Simulation summary

formula	case	functional	remark	longest Al-H bond length within the adsorbate [Å]
AlH$_3$(N(CH$_3$)$_3$) adsorbate on the Al,Ni-terminated NiAl(110) slab bearing 3.2 preadsorbed PF$_3$ per nm²	supercell area of 0.94 nm²	rev-vdW-DF2	-	1.85
AlH3(N(CH3)3) adsorbed on Al-terminated γ-TiAl(110) precovered with 3.7 N(CH3)2 per nm²	supercell area of 1.37 nm²	rev-vdW-DF2	the layer rearranges into a higher form than its reference, and a lower one may exist; an adsorbed state may be short-lived	1.94